First-principles data

PdGe₆₄ in R-3m, Li interstitial (Liᵢ) by the study of a defect (r2SCAN, against HSE06's band edges) → defect's formation energy in mid-gap, under the growth that favours it 0.69 eV, interstitial's formation energy in mid-gap, from its element -0.08 eV